Calculated properties

At the r2SCAN+rVV10 shifted to the HSE06 gap level, ScTbTe4Tl2 (P2/m, monoclinic) shows a zero-frequency electronic refractive index of 3.12, an electronic contribution to the dielectric constant of 9.75, a refractive index at a wavelength of 589 nm of 3.85, a static electronic birefringence of 0.093, a birefringence (λ = 589 nm) of 0.108 and a direct absorption onset at α = 1 μm⁻¹ of 1.84 eV. According to r2SCAN+rVV10 shifted to the HSE06 gap, Rb2Zn2Te2S (C2/m) has a zero-frequency electronic refractive index of 2.30, an electronic contribution to the dielectric constant of 5.31, a refractive index at a wavelength of 589 nm of 2.48, a static electronic birefringence of 0.124, a birefringence (λ = 589 nm) of 0.197 and a direct absorption onset at α = 1 μm⁻¹ of 2.70 eV. According to r2SCAN shifted to the HSE06 gap, PrBi2O4Cl (P4/mmm) has a zero-frequency electronic refractive index of 2.23, an electronic contribution to the dielectric constant of 4.97, a refractive index at a wavelength of 589 nm of 2.32, a static electronic birefringence of 0.111, a birefringence (λ = 589 nm) of 0.112 and a direct absorption onset at α = 1 μm⁻¹ of 2.85 eV. According to r2SCAN+rVV10 shifted to the HSE06 gap, Br6Cs3Np (P2_1/c, monoclinic) has a zero-frequency electronic refractive index of 1.65, an electronic contribution to the dielectric constant of 2.73, a refractive index at a wavelength of 589 nm of 1.68, a static electronic birefringence of 0.020, a birefringence (λ = 589 nm) of 0.023 and a reciprocal dispersive power of 40. At the r2SCAN shifted to the HSE06 gap+SOC level, Cs2Pb2Cl5F (Amm2) shows a zero-frequency electronic refractive index of 1.95, an electronic contribution to the dielectric constant of 3.79, a refractive index at a wavelength of 589 nm of 2.11, a static electronic birefringence of 0.174, a birefringence (λ = 589 nm) of 0.287 and a direct absorption onset at α = 1 μm⁻¹ of 2.24 eV. At the r2SCAN shifted to the HSE06 gap level, Bi2Na3NpS6 (C2/m, monoclinic) shows a zero-frequency electronic refractive index of 2.55, an electronic contribution to the dielectric constant of 6.52, a refractive index at a wavelength of 589 nm of 2.74, a static electronic birefringence of 0.164, a birefringence (λ = 589 nm) of 0.209 and a direct absorption onset at α = 1 μm⁻¹ of 2.65 eV. At the r2SCAN+rVV10 shifted to the HSE06 gap level, C26H26Br2CuN6O2S2 (P-1, triclinic) shows a zero-frequency electronic refractive index of 1.81, an electronic contribution to the dielectric constant of 3.28, a refractive index at a wavelength of 589 nm of 1.86, a static electronic birefringence of 0.284, a birefringence (λ = 589 nm) of 0.314 and a direct absorption onset at α = 1 μm⁻¹ of 3.59 eV. At the r2SCAN shifted to the HSE06 gap level, Cl2Cs2N2O6Pb (I4_1/amd, tetragonal) shows a zero-frequency electronic refractive index of 1.78, an electronic contribution to the dielectric constant of 3.17, a refractive index at a wavelength of 589 nm of 1.83, a static electronic birefringence of 0.020, a birefringence (λ = 589 nm) of 0.037 and a reciprocal dispersive power of 23. At the r2SCAN+U+rVV10 shifted to the HSE06 gap level, Cl6CrCsY (C2, monoclinic) shows a zero-frequency electronic refractive index of 1.62, an electronic contribution to the dielectric constant of 2.63, a refractive index at a wavelength of 589 nm of 1.64, a static electronic birefringence of 0.034, a birefringence (λ = 589 nm) of 0.036 and a reciprocal dispersive power of 45. At the r2SCAN+U+rVV10 shifted to the HSE06 gap level, BrINi (P6_3mc, hexagonal) shows a zero-frequency electronic refractive index of 2.26, an electronic contribution to the dielectric constant of 5.11, a refractive index at a wavelength of 589 nm of 2.40, a static electronic birefringence of 0.105, a birefringence (λ = 589 nm) of 0.131 and a direct absorption onset at α = 1 μm⁻¹ of 2.97 eV. According to r2SCAN+rVV10 shifted to the HSE06 gap, As2MgSr2 (Cmc2_1, orthorhombic) has a zero-frequency electronic refractive index of 2.76, an electronic contribution to the dielectric constant of 7.59, a refractive index at a wavelength of 589 nm of 3.28, a static electronic birefringence of 0.027, a birefringence (λ = 589 nm) of 0.139 and a direct absorption onset at α = 1 μm⁻¹ of 1.99 eV. At the r2SCAN+rVV10 shifted to the HSE06 gap level, RbTl2UCl8 (P2/m) shows a zero-frequency electronic refractive index of 1.92, an electronic contribution to the dielectric constant of 3.67, a refractive index at a wavelength of 589 nm of 2.03, a static electronic birefringence of 0.109, a birefringence (λ = 589 nm) of 0.338 and a direct absorption onset at α = 1 μm⁻¹ of 2.00 eV. According to r2SCAN shifted to the HSE06 gap, NaSrVS4 (P21/m) has a zero-frequency electronic refractive index of 2.43, an electronic contribution to the dielectric constant of 5.90, a refractive index at a wavelength of 589 nm of 2.76, a static electronic birefringence of 0.094, a birefringence (λ = 589 nm) of 0.140 and a direct absorption onset at α = 1 μm⁻¹ of 2.50 eV. At the r2SCAN+rVV10 shifted to the HSE06 gap level, AlLa3Se7Zn (P6_3, hexagonal) shows a zero-frequency electronic refractive index of 2.65, an electronic contribution to the dielectric constant of 7.01, a refractive index at a wavelength of 589 nm of 2.85, a static electronic birefringence of 0.114, a birefringence (λ = 589 nm) of 0.140 and a reciprocal dispersive power of 10. At the r2SCAN shifted to the HSE06 gap level, AgZnScF6 (P-31c) shows a zero-frequency electronic refractive index of 1.52, an electronic contribution to the dielectric constant of 2.32, a refractive index at a wavelength of 589 nm of 1.54, a static electronic birefringence of 0.024, a birefringence (λ = 589 nm) of 0.025 and a reciprocal dispersive power of 64. According to r2SCAN+rVV10 shifted to the HSE06 gap, AgBaHoSe3 (Cmcm, orthorhombic) has a zero-frequency electronic refractive index of 2.57, an electronic contribution to the dielectric constant of 6.60, a refractive index at a wavelength of 589 nm of 2.77, a static electronic birefringence of 0.056, a birefringence (λ = 589 nm) of 0.090 and a direct absorption onset at α = 1 μm⁻¹ of 2.46 eV. At the r2SCAN shifted to the HSE06 gap level, Fr3KO6Se2 (P-3m1, trigonal) shows a zero-frequency electronic refractive index of 1.70, an electronic contribution to the dielectric constant of 2.91, a refractive index at a wavelength of 589 nm of 1.73, a static electronic birefringence of 0.070, a birefringence (λ = 589 nm) of 0.074 and a reciprocal dispersive power of 41. At the r2SCAN shifted to the HSE06 gap level, CsKSiO3 (P-1) shows a zero-frequency electronic refractive index of 1.61, an electronic contribution to the dielectric constant of 2.58, a refractive index at a wavelength of 589 nm of 1.62, a static electronic birefringence of 0.018, a birefringence (λ = 589 nm) of 0.019 and a reciprocal dispersive power of 60. According to r2SCAN+rVV10 shifted to the HSE06 gap, Na2NpSnSe4 (P2/m) has a zero-frequency electronic refractive index of 2.95, an electronic contribution to the dielectric constant of 8.70, a refractive index at a wavelength of 589 nm of 2.78, a static electronic birefringence of 0.708, a birefringence (λ = 589 nm) of 0.072 and a direct absorption onset at α = 1 μm⁻¹ of 0.94 eV. According to r2SCAN shifted to the HSE06 gap, beta-Er2O7Si2 has a zero-frequency electronic refractive index of 1.71, an electronic contribution to the dielectric constant of 2.91, a refractive index at a wavelength of 589 nm of 1.72, a static electronic birefringence of 0.050, a birefringence (λ = 589 nm) of 0.052 and a reciprocal dispersive power of 68. At the r2SCAN shifted to the HSE06 gap level, AgLuS3Sr (C2/m, monoclinic) shows a zero-frequency electronic refractive index of 2.42, an electronic contribution to the dielectric constant of 5.85, a refractive index at a wavelength of 589 nm of 2.57, a static electronic birefringence of 0.031, a birefringence (λ = 589 nm) of 0.068 and a direct absorption onset at α = 1 μm⁻¹ of 2.69 eV. According to r2SCAN+U+rVV10 shifted to the HSE06 gap, Br7Mn3S (P3, trigonal) has a zero-frequency electronic refractive index of 3.17, an electronic contribution to the dielectric constant of 10.0, a refractive index at a wavelength of 589 nm of 1.20, a static electronic birefringence of 0.076, a birefringence (λ = 589 nm) of 0.064 and a direct absorption onset at α = 1 μm⁻¹ of 1.08 eV. At the r2SCAN+rVV10 shifted to the HSE06 gap level, Br4F2K2Re (C2/m, monoclinic) shows a zero-frequency electronic refractive index of 1.84, an electronic contribution to the dielectric constant of 3.37, a refractive index at a wavelength of 589 nm of 1.89, a static electronic birefringence of 0.229, a birefringence (λ = 589 nm) of 0.279 and a direct absorption onset at α = 1 μm⁻¹ of 2.85 eV. According to r2SCAN shifted to the HSE06 gap, NaLiMgF4 (Imma) has a zero-frequency electronic refractive index of 1.33, an electronic contribution to the dielectric constant of 1.77, a refractive index at a wavelength of 589 nm of 1.34, a static electronic birefringence of 0.003, a birefringence (λ = 589 nm) of 0.003 and a reciprocal dispersive power of 110.